Crystal; Space group; System; Functional; Remark; Result
orthorhombic Ca3Mn2O7; #36; -; r2SCAN+U; -; energy to create one oxygen vacancy on a crystal facet 2.77 eV
Li7Ta5O16; #1; no spin; r2SCAN+U; -; E_f -2.8 eV per atom
Al2SbAs; I-42d; -; r2SCAN+rVV10; -; "electron effective mass for density of states calculations 0.82 mₑ; valence-band DOS effective mass 0.88 mₑ; smallest splitting between the lowest and next conduction bands near the conduction band minimum 0.00 eV; electron effective mass in the lightest direction 0.34 mₑ; maximum directional electron effective mass 0.39 mₑ; abs(Ec↑ − Ec↓) 0.00 eV"
Ca24Hf3NbO32; #123; -; r²SCAN; -; "shear modulus 73 GPa; elastic modulus (E) 180 GPa"
K3TaS4; #62; -; derived from HSE06, and from the study of self-trapping (r2SCAN+rVV10, with the carrier's self-interaction removed); -; calculated energy gap minus the level depth of the self-trapped hole polaron 3.01 eV
CaNi3ZnAl; P-62m; temperature: 800; PET-MAD, by classical dynamics at 300 K; -; linear thermal expansivity at 300 K by molecular dynamics using a universal machine-learned force field 14.5 ppm/°C
KNd2AgS4; #63; -; r2SCAN+rVV10; 4f moments left out; net magnetization 0.0 Bohr magnetons per atom
Sr4Bi2O; I4mm; -; r2SCAN+rVV10; -; calculated energy gap 1.2 eV
Hf3CP; #63; (011) face; r²SCAN; -; work function Φ 3.7 eV
TiIrSi; Pnma; -; RPBE; -; "H adsorption energy (RPBE) -0.56 eV; ΔE_H* − ΔE_OH* from RPBE 0.35 eV"
Cs3LaV2O8; #164; -; HSE; -; calculated energy gap 5.0 eV
Li3RhH4; #63; -; r²SCAN; -; volume 9 Å³ per atom
La16CuO16Se3S8; #8; (10-1) face; r²SCAN; -; surface energy per unit area 0.6 J/m2
Ca2Rh3Si5; #15; (111) face; r²SCAN; -; surface energy per unit area 1.3 J/m2
AgCd2InS4; #31; -; r2SCAN+rVV10; -; net magnetization 0.0 Bohr magnetons per atom
MgGa2GeN4; #31; (110) face; r2SCAN+rVV10; about 0.6 eV more on a face of like energy; "semilocal ionisation potential IP = E_vac − EV 5.52 eV; electron affinity at the semilocal level 2.73 eV"
antiperovskite La3AlN; #221; -; GGA-PBEsol; -; net magnetization 0.0 Bohr magnetons per atom
galena (lead(II) sulfide); -; H_i; the study of a defect in HSE06 (with r2SCAN+rVV10's lattice and size correction); -; HSE06 formation energy of H_i⁺ at the VBM (H2 gas reference) 1.07 eV
ScIn2; #65; (010) face; r²SCAN; -; surface energy per unit area 0.9 J/m2
Ba6YO7; #148; -; r2SCAN+rVV10; -; bulk elastic modulus 82 GPa
Y6UO12; #148; -; HSE; -; calculated minimum direct band gap 3.80 eV
BaYZn3GaO7; #186; -; r²SCAN; -; "density 5.60 g/cm3; energy relative to the most stable decomposition products -15 meV/atom; cohesive energy 4.97 eV per atom"
Au3Te6Se4; #2; -; r2SCAN+rVV10; -; E_f -0.1 eV per atom
Ti2TaO6; #162; -; r²SCAN; -; "density 6.45 g/cm3; energy relative to the most stable decomposition products 27 meV/atom; cohesive energy 7.01 eV per atom"